First-principles data

| Crystal | Space group | System | Functional | Result |
|---|---|---|---|---|
| MgZnSnO4 | Cm, no. 8 | - | r²SCAN | D_calc 5.093 g/cc; mean nearest-neighbor separation 1.955 Å; a-axis lattice constant 11.11 Å; length of lattice vector b 3.268 Å; lattice constant c 5.139 Å; lattice angle β of the conventional cell 107.7 deg |
| ordered Hg0.6Zn0.4S | R3m, no. 160 | (11-20) plane strained biaxially by -1% | PBEsol | atomic volume 22.7 Å3/atom |